Na2RuBr6 (space group Fm-3m) / r²SCAN / mean atomic volume: 29 Å³ per atom
LiCd2GaS4 (space group I-42m) / GGA-PBEsol / electron effective mass: 0.21 m0